DFT results

| Formula | Space group | System | Functional | Result | experiment |
|---|---|---|---|---|---|
| ilmenite-type NaMgCl3 | - | - | PBEsol | D_calc 2.25 g cm⁻³ | - |
| CaPdSb | Pnma, #62 | - | r2SCAN | D_calc 6.56 g cm⁻³; decomposition energy (negative if stable) -55 meV per atom; crystal binding energy relative to isolated atoms 3.92 eV atom⁻¹; Fermi-level density of states 0.46 per eV per atom | - |
| KNaC6Cl | R3m, #160 | without spin polarization | r2SCAN+rVV10 | D_calc 2.16 g cm⁻³; crystal binding energy relative to isolated atoms 6.01 eV atom⁻¹; Fermi-level density of states 0.22 per eV per atom | - |
| ordered Sn0.5Ge0.5F2 | P21, #4 | - | optB86b-vdW | D_calc 4.42 g cm⁻³; decomposition energy (negative if stable) 1 meV per atom | - |
| ordered Rb0.5K0.5Te | P63/mmc, #194 | - | r2SCAN+rVV10 | D_calc 3.60 g cm⁻³; decomposition energy (negative if stable) 26 meV per atom; crystal binding energy relative to isolated atoms 2.69 eV atom⁻¹ | - |
| CaCuZn | P-6m2 | no spin | r2SCAN | D_calc 4.54 g cm⁻³; crystal binding energy relative to isolated atoms 2.67 eV atom⁻¹; Fermi-level density of states 0.501 per eV per atom | - |
| lead iodide (PbI2) | Fm-3m, #225 | - | r2SCAN+rVV10 | D_calc 6.31 g cm⁻³; decomposition energy (negative if stable) 113 meV per atom; crystal binding energy relative to isolated atoms 2.62 eV atom⁻¹ | PbI2 (P-3m1): cohesive energy 139.7 kcal/mol, or 2.019 eV per atom; PbI2 (hexagonal, P-3m1): density 6.16 g/cm³ (298 K) |
| InTe | C2/m | - | r2SCAN+rVV10 | D_calc 6.25 g cm⁻³; crystal binding energy relative to isolated atoms 2.98 eV atom⁻¹ | InTe (I4/mcm): density 6.29 g/cm³ (298 K) |